Computed values

We ran r2SCAN on CeFeSi-type TbTiGe and found that its formation energy is -0.81 eV/atom.
When V6Mo5Pt in Immm is calculated with r2SCAN, the DOS at the Fermi level is 0.49 per eV per atom.
When SrIrGa2 in Cmcm is calculated with r2SCAN, the atomic volume is 21.4 A^3/atom.
When AgZn2WO6 in C2/m is calculated with r2SCAN, the mean Ag Bader volume is 17.2 Å3, the mean Zn Bader volume is 9.9 Å3, the mean W Bader volume is 8.6 Å3 and the mean O Bader volume is 12.6 Å3.
We ran r²SCAN shifted to the HSE06 gap on Rb2K2V2O7 in C2/m and found that its refractive index (589 nm, 43° from c) is 1.72, its refractive index along the b axis at 589 nm is 1.81 and its refractive index at 589 nm for light polarized at 30° to a is 1.82.
When Ba2RhAg in Amm2 is calculated with r2SCAN, the bare plasma frequency ωpl is 1.28 eV, the vF,rms is 3.42 ×10⁵ m/s, the ρλ is 109 ×10⁻¹⁶ Ω m², the minimum plasma frequency is 0.92 eV, the ħω_p (max) is 1.71 eV and the resistivity × MFP along the best axis is 65.2 ×10⁻¹⁶ Ω m².
When Co3Si4 in Pnma is calculated with r2SCAN, the mean atoms-in-molecules (AIM) charge on Co is -0.67 e and the mean atoms-in-molecules (AIM) charge on Si is 0.51 e.
When Cu5SnGe in P4/mmm is calculated with r2SCAN, the unscreened free-carrier plasma energy ħω_p is 7.53 eV, the lowest principal unscreened plasma frequency is 6.37 eV, the ħω of the lowest plasmon is 14.70 eV, the −Re(ε)/Im(ε) at a wavelength of 633 nm is 0.48, the opaque-surface solar absorptance α_sol is 30 % and the visible light transmittance of a 10 nm film is 38 %.
When BaVO3 in C2221 is calculated with r²SCAN+U, the DOS effective mass md* of the conduction band is 2.6 m₀, the effective density of states for electrons at room temperature is 1e+20 cm⁻³, the gap to the next-higher conduction band in the same spin channel is 0.00 eV, the energy of the opposite-spin conduction band minimum above the CBM is 0.39 eV, the hole eff. mass is 3.2 m₀ and the mdh* is 1.9 m₀.
When SbS24Cl3 in R3m is calculated with r²SCAN+rVV10, the calculated lowest direct energy gap with spin–orbit effects is 2.60 eV.
When RbAlVF6 in Imma is calculated with r²SCAN+U, the calculated band-gap energy is 2.62 eV.
We ran r2SCAN on Nb4NiSi in I422 and found that its Re(ε) at 633 nm is 4.8 and its imaginary part of the dielectric function at 633 nm is 22.